Simulation summary

## IrKS2(11-20) (R3m, rhombohedral), film thickness 16.6 Å
SevenNet-l3i5 (machine-learned potential) results
surface formation energy: 0.6 J/m^2

## FeNTi3(110) (Cmcm, orthorhombic), film thickness 5.7 Å
PET-OMat-S (machine-learned potential) results
surface formation energy: 2.0 J/m^2